CsCl-type CoSi in Pm-3m | r2SCAN | DOS within ~0.2 eV of E<sub>F</sub> 0.516 states/eV per atom | average electron speed at the Fermi level 2.563 10⁵ m/s | degree of spin polarisation around E<sub>F</sub> -65.46 % | maximum site-projected spin moment 0.943 μ_B
CuPt in Pm-3m | PBEsol | DOS within ~0.2 eV of E<sub>F</sub> 1.250 states/eV per atom | average electron speed at the Fermi level 2.919 10⁵ m/s | energy relative to the Pmmn phase 1.65 meV atom⁻¹
PtTi4Al5 in P4/m, +1.2% uniaxial strain along [001] | r2SCAN | DOS within ~0.2 eV of E<sub>F</sub> 0.538 states/eV per atom | E<sub>strain</sub> 0.445 meV atom⁻¹ | stress along the uniaxial loading direction (positive for tension) 0.931 GPa
SnZnPt<sub>2</sub>Ca in P4/nmm | r2SCAN-L | DOS within ~0.2 eV of E<sub>F</sub> 0.527 states/eV per atom
Ga5N2AsSb2 in I-4m2 | r2SCAN | DOS within ~0.2 eV of E<sub>F</sub> 0.153 states/eV per atom
Al<sub>3</sub>Ru<sub>2</sub>La<sub>3</sub> in C2/m | HSE06 | DOS within ~0.2 eV of E<sub>F</sub> 0.451 states/eV per atom
AlCuRu in Imma | PBEsol | DOS within ~0.2 eV of E<sub>F</sub> 0.833 states/eV per atom | degree of spin polarisation around E<sub>F</sub> -16.48 % | maximum site-projected spin moment 0.462 μ_B
PdZr<sub>2</sub>Si<sub>2</sub> in Immm | r2SCAN (remark: doubtful: the average over energy may be far from the value at the Fermi level itself, and can even change the other way) | DOS within ~0.2 eV of E<sub>F</sub> 0.571 states/eV per atom
Np<sub>2</sub>KTe<sub>6</sub> in Immm, +2% equibiaxial strain in (001) | PBEsol | DOS within ~0.2 eV of E<sub>F</sub> 1.761 states/eV per atom | degree of spin polarisation around E<sub>F</sub> 90.64 % | E<sub>strain</sub> 6.512 meV atom⁻¹ | mean biaxial stress (tension positive) 1.608 GPa
NiAs-type SnPt in P6<sub>3</sub>/mmc, +1.5% equibiaxial strain in (11-20) | LDA | DOS within ~0.2 eV of E<sub>F</sub> 0.413 states/eV per atom | average electron speed at the Fermi level 8.727 10⁵ m/s
W<sub>3</sub>Ta in Immm, +1.5% equibiaxial strain in (100) | WC | DOS within ~0.2 eV of E<sub>F</sub> 0.396 states/eV per atom | average electron speed at the Fermi level 7.506 10⁵ m/s
CuCo<sub>5</sub>Pt<sub>2</sub> in Cmmm | PBEsol | DOS within ~0.2 eV of E<sub>F</sub> 1.179 states/eV per atom | degree of spin polarisation around E<sub>F</sub> -70.51 % | maximum site-projected spin moment 1.680 μ_B | magnetocrystalline anisotropy energy E<sub>MCA</sub> (positive favors an easy axis) 0.598 meV atom⁻¹ | magnetocrystalline anisotropy constant K (K > 0 for an easy axis) 8.113 MJ/m³ | orbital magnetic moment of the most magnetic element 0.073 μ_B